Ru2IrNiSi8 (No. 10), +1% biaxial strain in the (001) plane; r²SCAN; lattice constant a: 6.889 Å; lattice constant b: 3.951 Å; lattice constant c: 6.832 Å; density: 6.425 g/cm³; mean distance to the nearest neighbour: 2.380 Å; shortest distance from Si to its first shell of neighbours: 2.333 Å
Cs6CoZnCl10 (No. 121), -2.4% uniaxial strain along [110]; GGA-PBEsol; lattice constant a: 9.018 Å; lattice constant c: 14.46 Å; density: 3.605 g/cm³; mean distance to the nearest neighbour: 2.759 Å; shortest distance from Cl to its first shell of neighbours: 2.219 Å; longest distance from Cl to its first shell of neighbours: 3.616 Å
RbGeBr2I (No. 123), at 2 GPa; GGA-PBE; lattice constant a: 5.424 Å; lattice constant c: 5.784 Å; density: 4.340 g/cm³; mean distance to the nearest neighbour: 2.973 Å; shortest distance from Br to its first shell of neighbours: 2.712 Å; longest distance from Br to its first shell of neighbours: 2.712 Å
TaWS2Se2 (No. 187); r²SCAN+D3(BJ); lattice constant a: 3.311 Å; lattice constant c: 12.60 Å; density: 8.143 g/cm³; mean distance to the nearest neighbour: 2.498 Å; shortest distance from W to its first shell of neighbours: 2.532 Å; longest distance from W to its first shell of neighbours: 2.532 Å
Cd6S2Se3Te (No. 157), +2.4% uniaxial strain along [0001]; GGA-PBEsol; lattice constant a: 7.377 Å; lattice constant c: 7.171 Å; density: 5.420 g/cm³; mean distance to the nearest neighbour: 2.597 Å; shortest distance from Se to its first shell of neighbours: 2.637 Å; longest distance from Se to its first shell of neighbours: 2.661 Å
Fe2Co2N (P4/mmm), -0.8% biaxial strain in the (001) plane; GGA-PBE; lattice constant a: 3.756 Å; lattice constant c: 3.703 Å; density: 7.741 g/cm³; mean distance to the nearest neighbour: 2.019 Å; shortest distance from N to its first shell of neighbours: 1.852 Å; longest distance from N to its first shell of neighbours: 1.878 Å
ordered GeS0.5Se0.5 (No. 11); rev-vdW-DF2; lattice constant a: 4.359 Å; lattice constant b: 3.786 Å; lattice constant c: 10.74 Å; density: 4.801 g/cm³; mean distance to the nearest neighbour: 2.495 Å; β of the conventional cell: 90.76 °
TiCl4 (titanic chloride) (No. 13); PBE+D3(BJ); lattice constant a: 6.110 Å; lattice constant b: 7.214 Å; lattice constant c: 5.912 Å; density: 2.541 g/cm³; mean distance to the nearest neighbour: 2.256 Å; β of the conventional cell: 107.9 ° [measured: TiCl4 (P21/c): density = 2.0279 g/cm³ (solid at the triple point)]